DFT results

According to r2SCAN+rVV10, a capacitor at V = 0 (film: wurtzite Ga0.67Sc0.33N (0001), both electrodes: NiAl (001) with Al termination) (film 8 cation planes thick, ordered alloy with zigzag chains of the rarer cation, CsCl-type NiAl electrodes strained to fit it, ideal sharp interfaces, uniformly polarized single domain, first plane at the interface the polarization points away from) (remark: not checked against measurements) has an out-of-plane polar cation–anion displacement δ_z in cation plane 1 of 0.63 angstrom, an out-of-plane polar cation–anion displacement δ_z in cation plane 2 of 0.61 angstrom, an out-of-plane polar cation–anion displacement δ_z in cation plane 3 of 0.61 angstrom, an out-of-plane polar cation–anion displacement δ_z in cation plane 4 of 0.60 angstrom, an out-of-plane polar cation–anion displacement δ_z in cation plane 5 of 0.61 angstrom and an out-of-plane polar cation–anion displacement δ_z in cation plane 6 of 0.61 angstrom.

At the r2SCAN+rVV10 level, a shorted capacitor of tetragonal (P4mm) PbTiO3 (001) between O-ended IrO2(110) electrodes (11 cation planes thick, ending in PbO, rutile IrO2 strained to fit the film, single domain, planes counted from the interface that the polarization points away from) (remark: not checked against measurements; an electrode reconstructed; an interface reacted) shows an out-of-plane polar cation–anion displacement δ_z in cation plane 1 of 1.01 angstrom, an out-of-plane polar cation–anion displacement δ_z in cation plane 2 of 0.39 angstrom, an out-of-plane polar cation–anion displacement δ_z in cation plane 3 of 0.42 angstrom, an out-of-plane polar cation–anion displacement δ_z in cation plane 4 of 0.32 angstrom, an out-of-plane polar cation–anion displacement δ_z in cation plane 5 of 0.42 angstrom and an out-of-plane polar cation–anion displacement δ_z in cation plane 6 of 0.32 angstrom.